Computed values

Formula	Space group	System	Functional	Result
La2HfO5	Pnma, #62	temperature: 300, mass of: Hf, mass: 48.0	Boltzmann equation in the hybrid HSE06, with Hf's mass set to 48	orientationally averaged κph at T = 300 K from the BTE with HSE06 force constants and an artificial mass for one element 4.66 W/mK; phonon thermal conductivity κph in the best heat-conducting direction at 300 K from HSE06 Boltzmann transport, with the mass of one atomic species altered 6.73 W/mK; smallest principal value of the HSE06 BTE lattice thermal conductivity tensor at 300 K with the mass of one element artificially altered 3.61 W/mK; lattice thermal conductivity anisotropy ratio κ_max/κ_min at 300 K (BTE, HSE06, one element's mass changed) 1.87; isotopically pure κ_lat at 300 K (orientational average, phonon BTE, HSE06, mass substitution on one element) 4.67 W/mK; mean frequency-normalised phonon broadening at 300 K from HSE06 Boltzmann transport with one element's atomic mass artificially changed 2.54 %
ZrCoBe	P63/mmc	-	r2SCAN+rVV10	average volume per atom 14 Å³/atom
ScTi3Mo2C6	R-3m, #166	-	anisotropic Eliashberg theory in r2SCAN	anisotropic Eliashberg Tc (r2SCAN) 29.4 K
CuCo2O4	I4_1/amd, #141	-	DFT-r2SCAN	modulus of rigidity (G) 87 GPa; elastic modulus 230 GPa